Simulation summary

## t-ZrO2 (101) slab in vacuum (P42/nmc, 5 cation layers), indexed on a 3.6 × 3.6 × 5.2 Å cell, with 4 × (O replaced by NH) on each face per 45 Å² cell
r2SCAN+rVV10 results
remark: not checked against measurements; sensitive to the arrangement of H
cation interlayer distance d_1,2, counted from the higher-vacuum-level face: 2.897 Å
cation interlayer distance d_2,3, counted from the higher-vacuum-level face: 2.996 Å
cation interlayer distance d_3,4, counted from the higher-vacuum-level face: 3.005 Å
cation interlayer distance d_4,5, counted from the higher-vacuum-level face: 2.899 Å